Computed values

crystal	space group	system	theory	remark	result
GaN	P63mc	ordered alloy with Al on 1 of 8 Ga sites, wurtzite structure, neutral Ga7AlN8 cell of symmetry P3m1, in tension along [0001], other stresses relaxed	r2SCAN	-	transverse strain ε_[2-1-10] under an applied tensile strain of 13.4% -1.3 %; transverse strain ε_[2-1-10] under an applied tensile strain of 15% -1.2 %; transverse strain ε_[2-1-10] under an applied tensile strain of 17.5% -0.7 %
ruthenium	P6_3/mmc	periodically ordered alloy containing 1 Mo_Ru per 16 Ru lattice sites, neutral Ru15Mo cell of symmetry P-6m2, in tension along [0001], other stresses relaxed	r2SCAN	-	transverse strain ε⊥ orthogonal to [2-1-10] and the load under an applied tensile strain of 11% -1.9 %; transverse strain ε⊥ orthogonal to [2-1-10] and the load under an applied tensile strain of 11.4% -2.0 %; transverse strain ε⊥ orthogonal to [2-1-10] and the load under an applied tensile strain of 11.8% -2.0 %; transverse strain ε⊥ orthogonal to [2-1-10] and the load under an applied tensile strain of 12.5% -2.2 %
tantalum trialuminide	I4/mmm	D022 structure, in tension along [100], other stresses relaxed	r2SCAN	past the first instability in r2SCAN	transverse strain ε⊥ orthogonal to [010] and the load under an applied tensile strain of 13.8% 0.0 %; transverse strain ε⊥ orthogonal to [010] and the load under an applied tensile strain of 14.6% 0.2 %; transverse strain ε⊥ orthogonal to [010] and the load under an applied tensile strain of 15% 0.4 %; transverse strain ε⊥ orthogonal to [010] and the load under an applied tensile strain of 15.6% 0.7 %; transverse strain ε⊥ orthogonal to [010] and the load under an applied tensile strain of 16.2% 1.5 %; transverse strain ε⊥ orthogonal to [010] and the load under an applied tensile strain of 17.5% 6.8 %
sodium chloride	Fm-3m	in tension along [111], other stresses relaxed	r2SCAN	-	transverse strain ε_[1-10] under an applied tensile strain of 1% -0.3 %; transverse strain ε_[1-10] under an applied tensile strain of 2.5% -0.7 %; transverse strain ε_[1-10] under an applied tensile strain of 5% -1.2 %; transverse strain ε_[1-10] under an applied tensile strain of 7.5% -1.7 %; transverse strain ε_[1-10] under an applied tensile strain of 10% -2.2 %; transverse strain ε_[1-10] under an applied tensile strain of 12.5% -2.6 %
silver	Fm-3m	in tension along [111], other stresses relaxed	r2SCAN	past the first instability in r2SCAN	transverse strain ε_[1-10] under an applied tensile strain of 10% -2.1 %; transverse strain ε_[1-10] under an applied tensile strain of 12.5% -2.5 %; transverse strain ε_[1-10] under an applied tensile strain of 15% -2.8 %; transverse strain ε_[1-10] under an applied tensile strain of 17.5% -3.0 %; transverse strain ε_[1-10] under an applied tensile strain of 20% -3.2 %; transverse strain ε_[1-10] under an applied tensile strain of 21.3% -3.3 %
silicon carbide	F-43m	in compression along [100], other stresses relaxed	r2SCAN	-	ε_trans along [010] at ε_axial = −12% 3.8 %; ε_trans along [010] at ε_axial = −14% 4.5 %; ε_trans along [010] at ε_axial = −16% 5.3 %; ε_trans along [010] at ε_axial = −18% 6.0 %; ε_trans along [010] at ε_axial = −20% 6.8 %; ε_trans along [010] at ε_axial = −22% 7.6 %
MoSi2	P6222	C40 structure, in tension along [10-10], other stresses relaxed	r2SCAN	treated as a metal, though r2SCAN gives it a small gap	transverse strain ε_[-12-10] under an applied tensile strain of 13.9% -1.6 %; transverse strain ε_[-12-10] under an applied tensile strain of 15% -1.7 %; transverse strain ε_[-12-10] under an applied tensile strain of 16.2% -1.8 %; transverse strain ε_[-12-10] under an applied tensile strain of 17.5% -1.8 %
aluminum phosphide	F-43m	in tension along [110], other stresses relaxed	r2SCAN	-	transverse strain ε⊥ orthogonal to [001] and the load under an applied tensile strain of 15% 0.2 %; transverse strain ε⊥ orthogonal to [001] and the load under an applied tensile strain of 17.5% 0.2 %; transverse strain ε⊥ orthogonal to [001] and the load under an applied tensile strain of 20% 0.3 %; transverse strain ε⊥ orthogonal to [001] and the load under an applied tensile strain of 22.5% 0.3 %; transverse strain ε⊥ orthogonal to [001] and the load under an applied tensile strain of 25% 0.3 %; transverse strain ε⊥ orthogonal to [001] and the load under an applied tensile strain of 27.5% 0.1 %
tungsten disilicide	I4/mmm	C11b structure, in tension along [111], other stresses relaxed	r2SCAN	past the first instability in r2SCAN	transverse strain ε⊥ orthogonal to [1-10] and the load under an applied tensile strain of 19.7% -2.2 %; transverse strain ε⊥ orthogonal to [1-10] and the load under an applied tensile strain of 20% -2.2 %
BaZrO3	Pm-3m	cubic perovskite structure, in tension along [111], other stresses relaxed	r2SCAN	past the first instability in r2SCAN	transverse strain ε_[1-10] under an applied tensile strain of 7.5% -1.9 %; transverse strain ε_[1-10] under an applied tensile strain of 10% -2.4 %; transverse strain ε_[1-10] under an applied tensile strain of 12.5% -2.9 %; transverse strain ε_[1-10] under an applied tensile strain of 15% -3.4 %; transverse strain ε_[1-10] under an applied tensile strain of 17.5% -3.9 %; transverse strain ε_[1-10] under an applied tensile strain of 20% -4.3 %
Ag3Sn	Pmmn	D0a structure, axes b < c < a, in tension along [100], other stresses relaxed	r2SCAN	-	transverse strain ε_[010] under an applied tensile strain of 10% -2.4 %; transverse strain ε_[010] under an applied tensile strain of 12.5% -2.7 %
scandium nitride	Fm-3m	in tension along [110], other stresses relaxed	r2SCAN	past the first instability in r2SCAN	transverse strain ε⊥ orthogonal to [001] and the load under an applied tensile strain of 7.5% -0.5 %; transverse strain ε⊥ orthogonal to [001] and the load under an applied tensile strain of 10% -0.5 %; transverse strain ε⊥ orthogonal to [001] and the load under an applied tensile strain of 12.5% -0.4 %; transverse strain ε⊥ orthogonal to [001] and the load under an applied tensile strain of 15% -0.2 %; transverse strain ε⊥ orthogonal to [001] and the load under an applied tensile strain of 17.5% 0.0 %; transverse strain ε⊥ orthogonal to [001] and the load under an applied tensile strain of 20% 0.3 %